Computed values

formula & system & theory & remark & result \\
\hline
Si(111)(2×2) + 5.2 Cl/nm², adsorbed on the bare adatom–rest-atom surface & reaction HCl(g) → Cl(surface) + 1/2 H2(g), 1.53 nm² cell & r2SCAN+rVV10 & this method missed its lab check on metals; a rebuilt layer, which a real surface needn't reach & average ΔE of reaction over the coverage range from zero to the present coverage -1.79 eV \\
gas-phase ligand exchange Sc(Me-amd)Cp2 + SiH2Cl2 → ScCp2Cl + SiH2ClN(C(CH3)(NCH3))(CH3) & Me-amd: N,N'-dimethylacetamidinate & ωB97M-V//ωB97X-D3(BJ) & not checked against measurements & ΔH$_{rxn}$ at 298 K -2.5 kJ/mol; reaction Gibbs energy Δ$_r$G at 100 °C and 1 bar -7.1 kJ/mol; reaction Gibbs energy Δ$_r$G at 200 °C and 1 bar -8.7 kJ/mol; reaction Gibbs energy Δ$_r$G at 300 °C and 1 bar -10.3 kJ/mol; reaction Gibbs energy Δ$_r$G at 400 °C and 1 bar -11.9 kJ/mol \\
alpha-Al$_2$O$_3$ & complex formed by Hf incorporated on the Al sublattice and a vacancy on the Al sublattice (HfAl–VAl), charge -1, spin 1/2, about C1 symmetry, nucleus: Al with 6 O at 1.83 to 1.96 Å, 1.87 Å from the atom with the most spin & PBEsol on HSE06 geometries & the isotropic part lacks core polarization & ²⁷Al Fermi contact coupling A$_{iso}$ -18.8 MHz; b(²⁷Al) = (A$_∥$ − A$_{iso}$)/2 0.88 MHz \\
bare TiN(100) & surface N atom (bonded to 5 Ti, and to Al of the adsorbate; 0.2 Å above the adsorbate-free surface's top heavy atom) beside intact adsorbed AlMeCl2, coverage 0.86 per nm² & RPBE ΔSCF on r2SCAN+rVV10 geometries & its lab check passed, but had no case like this & binding energy of the N 1s photoemission line (zero at the Fermi level, calibrated using one measured line) 397.25 eV; N 1s chemical shift referenced to the substrate's own N 1s line 0.04 eV \\
In-Zn-O in the amorphous phase (In:Zn at. ratio 1:2) & Zn atom (bonded to 4 O; 2.64 Å from the defect) at an O vacancy (charge +2; the missing O was bonded to 2 In and 1 Zn; nearest metals In at 2.1 Å, Zn at 2.2 Å, In at 2.3 Å, Zn at 2.6 Å and Zn at 3.2 Å) & r²SCAN & such values missed their lab check; a learned potential made the glass & ⁶⁷Zn NQCC (C_Q) 27.9 MHz; quadrupole asymmetry parameter η 0.64 \\
monoclinic HfO$_2$(010) sandwiched between Mo(110) electrodes with 5.6 additional O atoms/nm² & O atom (bonded to 4 Hf at 2.15 to 2.33 Å; 2.4 Å from the defect's centre; 4.1 Å into the monoclinic HfO2(010) from the electrode's outer plane) at H on O's site (1.8 Å into the monoclinic HfO2(010) from the electrode's outer plane) in a stack & LAK ΔSCF on r2SCAN geometries & atoms' shifts narrowly missed their lab check; one small model of the interface & defect-induced shift in the O 1s binding energy of the same atom 0.19 eV \\
Hf on Si's site near the interface of SiO2 on the polar faces of 4H-SiC & 2.5 Å into the amorphous SiO2 from interface 2, the C face, (000-1), of 4H-SiC against SiO2, at a site bonded to 1 C + 3 O & HSE06 & one site in one model; its rebonding leaves an atom further out short of a bond & total spin moment in charge state 0 0.00 μ_B; nearest-neighbour distance of the Hf atom (Hf–O), q = 0 1.891 Å; IAO charge of the Hf atom, charge state 0 1.67 e \\
gaseous ScPhCl & name: chloro(phenyl)scandium & ωB97M-V//ωB97X-D3(BJ) & not checked against measurements & adiabatic IP 6.15 eV \\
α-PdCl$_2$(110) & reaction Pd* + 2 Cl* + DME(g) → Pd vacancy + PdCl2(DME)(g) (DME = 1,2-dimethoxyethane) at a top Pd atom (originally bonded to 4 Cl), 1.55 nm² cell & r2SCAN+rVV10 & not checked against measurements & energy of the overall reaction per atom removed 3.24 eV \\
molybdenum adatom on Si-terminated Mo$_3$Si(110) bearing 14.8 preadsorbed Si atoms per square nanometre & 1.35 nm² cell & rev-vdW-DF2 & this method missed its lab check on clean surfaces; the layer has a lower arrangement that the search missed & formation energy with respect to Mo(s) 0.62 eV; weakening of adsorption relative to the clean surface (positive if weaker) -0.57 eV \\
interstitial O near the interface of amorphous Al2O3 on bixbyite In2O3(001) & 0.0 Å into the amorphous Al2O3 from interface 2, bonded to 1 Al + 1 In + 1 O at charge +2, bonded to 4 In at charge -2 & r²SCAN & one site in one model; the defect moves or rebonds away from this site; its depth differs with its charge; the same calculation in HSE06 missed its lab check & U_eff (q = 0) 1.38 eV; U_eff (q = -1) -0.43 eV \\
otherwise adsorbate-free β2(2×4) InAs(001) & reaction AsH2C(CH3)3(g) + Cl* → AsHC(CH3)3* + HCl(g) (exchange with a surface group; the molecule's H atom bonds to the surface group's Cl atom, and the rest of the molecule stays on the surface) at a surface In atom at the trench's edge, a neighbouring As bears H, 2.96 nm² cell & HSE06-D3(BJ)//r2SCAN+rVV10 & not checked against measurements & E$_{ads}$ before reaction (negative = bound) -1.31 eV; E$_{rxn}$ (separated products vs. separated reactants) 0.67 eV; energy change from separated reactants to products still adsorbed on the surface 0.05 eV; desorption energy of the gaseous product 0.62 eV \\
In-Ga-O in the amorphous phase (In:Ga at. ratio 1:2) & Ga atom (bonded to 4 O; 2.64 Å from the defect) at interstitial H (charge -1; as H on metal; nearest metals In at 1.8 Å, In at 1.9 Å, Ga at 2.6 Å, Ga at 3.0 Å and Ga at 3.1 Å) & r²SCAN & not checked against measurements; a learned potential made the glass; usually not the lowest form at this charge; includes a lasting rearrangement of the glass; without the cell's charged background, about 0.2 eV higher per unit of positive charge; with the core hole its sign may differ & initial-state ΔBE(Ga 1s) vs. the Ga mean in the defect-free film 0.10 eV; Ga 1s binding energy shift in the initial-state approximation, relative to the same atom without the defect -0.08 eV \\
bulk diffusion of In in Ru & - & RPBE & the same calculation in r2SCAN missed its lab check & Q$_d$, including any defect formation 4.43 eV \\
gallium arsenide (GaAs) & complex formed by Te incorporated on the As sublattice and a vacancy on the As sublattice (TeAs–VAs), charge +2, atom: Ga with 2 As at 2.51 Å, 1 Ga at 2.83 Å and 1 Te at 2.94 Å, 1.9 Å from the defect & PBEsol ΔSCF on r2SCAN geometries & such values missed their lab check, which had only other elements; one k-point can split like atoms by about 0.3 eV; less sure, as charge may have moved towards the hole & Ga 2p binding energy shift with respect to the pristine bulk 0.39 eV \\
the reactant complex of the gas-phase oxidative addition CoCl2 + HI → CoHCl2I & quartet & PBE0-D3(BJ)//ωB97X-D3(BJ) & not checked against measurements & enthalpy at 298 K with respect to the infinitely separated reactants -42.8 kJ/mol \\